BaTaO₃ (Pm3̄m, No. 221), (001) biaxial strain, ε = -1% by PET-OMat-S (machine-learned potential) => energy relative to the unstrained cell 3.341 meV/atom, mean in-plane stress, positive in tension -3.878 GPa
C54 titanium disilicide (Fddd, No. 70), uniaxial strain ∥ [100]: +0.75% by MACE-MPA-0 (machine-learned potential) => energy relative to the unstrained cell 0.587 meV/atom, uniaxial stress, positive in tension 1.757 GPa
NaLiAg₂In₄S₈ (C2, No. 5), (001) biaxial strain, ε = +4.5% by PBE (remark: doubtful: it includes the strain energy of another functional's geometry) => energy relative to the unstrained cell 5.180 meV/atom
δ-molybdenum mononitride (P6₃mc, No. 186), (0001) biaxial strain, ε = +0.75% by PET-OMAD-S (machine-learned potential) => energy relative to the unstrained cell 1.811 meV/atom, mean in-plane stress, positive in tension 3.853 GPa
WMo3Te8 (Pmm2), +2% uniaxial strain along [100], other dimensions held by rev-vdW-DF2 (remark: doubtful) => energy relative to the unstrained cell 3.646 meV/atom
Al4P2BiSb (Pmm2), +1.2% uniaxial strain along [010] by PBEsol => energy relative to the unstrained cell 1.017 meV/atom, uniaxial stress, positive in tension 1.090 GPa
rutile MgF2 (P42/mnm), -1.5% uniaxial strain along [100] by WC => energy relative to the unstrained cell 0.279 meV/atom, uniaxial stress, positive in tension -0.521 GPa
NiO2, sheet, +1.5% biaxial strain in its plane by PBEsol => energy relative to the unstrained cell 5.587 meV/atom, mean in-plane stress, positive in tension 2.739 N/m
NaSr₂SiI (P4mm, No. 99), sheared by +6.75% between the [100] and [001] axes by PBEsol => energy relative to the unstrained cell 1.118 meV/atom, shear stress 0.123 GPa
cubic barium titanate (Pm3̄m, No. 221), (001) biaxial strain, ε = +2% by LDA => energy relative to the unstrained cell 10.80 meV/atom, mean in-plane stress, positive in tension 6.901 GPa
MoSSe (P-3m1), -4.5% biaxial strain in the (0001) plane, other dimensions held by PBE+D3(BJ) => energy relative to the unstrained cell 66.72 meV/atom, mean in-plane stress, positive in tension -13.90 GPa
ordered InAs₀.₅Sb₀.₅ (P4̄m2, No. 115), ε_biax = -2.25% in the (100) plane, all other strains zero by r²SCAN => energy relative to the unstrained cell 12.47 meV/atom, mean in-plane stress, positive in tension -2.927 GPa